| crystal | case | method | remark | result |
|---|---|---|---|---|
| bare W(110) | HfCl4 adsorbed on a full inhibitor layer of (dimethylamino)dimethyl(3,3,3-trifluoropropyl)silane (bound by SiMe2(C2H4CF3)(NMe2) → SiC6H13NF3* + CH3*; 1.3 per nm²), less one molecule per cell,, 1.48 nm² cell | rev-vdW-DF2//r2SCAN+rVV10 | not checked against measurements | molecular adsorption energy (negative if bound) -2.58 eV |
| amorphous WO3 with 4.1 OH per nm² (a model of tungsten's native oxide), carrying the product of O-H* + Ru(C6H6)(chd) → O-Ru(C6H6)(chd·H)* | reaction Ru(C6H6)(chd·H)* + H2 → RuH(C6H6)* + chd·H2, 1.46 nm² cell | rev-vdW-DF2//r2SCAN+rVV10 | not checked against measurements; one patch of a glass that a learned potential made | reaction energy including product desorption, relative to the separated reactants -0.05 eV |